First-principles data

wurtzite zinc(II) oxide in P6_3mc, point defect V_Zn, charge 0, spin 1, about Cs symmetry, nucleus: Zn with 4 O at 1.94 to 2.00 Å, 2.0 Å from the atom with the most spin, mean of 2 alike, the higher in isotropic coupling's size of 2 such by r²SCAN on HSE06 geometries → quadrupole coupling eQVzz/h of ⁶⁷Zn 12.9 MHz, net spin on the atom (in its Voronoi cell) 0.012 electrons